Computed values

With LDA, we obtain for Mn2Ir3Ni3 in P4mm a magnetization M of 0.7 μB/atom.
Calculations on Hf2ZrVO8 in Cmmm with PBEsol yield a magnetization M of 0.1 μB/atom.
With r2SCAN, we obtain for orthorhombic Nb3MoO8 in Cmmm (-3% biaxial strain in the (100) plane) a magnetization M of 0.2 μB/atom.
Calculations on rhombohedral Ni2P2S3Se3 in R3 with HSE06 yield a magnetization M of 0.0 μB/atom.